Calculated properties

## Ta (space group Im-3m), unsupported (110) film with a thickness of 0.23 nm, made, conduction along [1-1-1] at 300 K, thickness of 1 atomic plane
PBEsol on rescaled r2SCAN geometries results
remark: not checked against measurements
ballistic conductance per width (Fermi level shifted by -0.2 eV): 7.35 G₀/nm
ballistic conductance per width (Fermi level shifted by -0.1 eV): 7.18 G₀/nm
ballistic conductance per width (Fermi level shifted by +0.1 eV): 7.48 G₀/nm
ballistic conductance per width (Fermi level shifted by +0.2 eV): 7.60 G₀/nm

## Ru (space group P63/mmc), unsupported (10-10) film with a thickness of 0.94 nm, made, 8 atomic planes, top and bottom Ru-terminated and truncated 0.78 Å above the next plane, [0001] transport at 300 K
r²SCAN results
remark: not checked against measurements; magnetic here, unlike the bulk, perhaps spuriously; functionals differ widely on its moments
ballistic conductance per width: 13.5 G₀/nm
ballistic conductance per cross-sectional area: 1.12 ×10¹⁵ S/m²
ratio to the bulk's ballistic conductance per area: 0.664
ratio to the bulk's conductivity (at the same constant relaxation time): 0.382
share of the ballistic conductance in the majority spin channel: 57 %

## CoSi2 (space group Fm-3m), unsupported (100) film with a thickness of 3.1 nm, made, 23 atomic layers, Si-terminated on both sides, T = 300 K, transport along [001]
r²SCAN results
remark: not checked against measurements
ballistic conductance per width: 31.0 G₀/nm
ballistic conductance per cross-sectional area: 0.774 ×10¹⁵ S/m²
ratio to the bulk's ballistic conductance per area: 0.977
ratio to the bulk's conductivity (at the same constant relaxation time): 0.878

## NiAl (space group Pm-3m), free-standing 1.07 nm thick (111) film, 13 atomic layers, both faces Al-terminated, with 7.1 F atoms/nm² adsorbed in an ordered layer on the top face, 300 K, current along [1-21]
PBEsol on rescaled r2SCAN geometries results
remark: not checked against measurements
ballistic conductance per width: 9.53 G₀/nm
ballistic conductance per cross-sectional area: 0.687 ×10¹⁵ S/m²
ratio to the bulk's ballistic conductance per area: 0.655
ratio to the bulk's conductivity (at the same constant relaxation time): 0.536
ratio to the clean film's ballistic conductance (along the same crystal direction): 1.01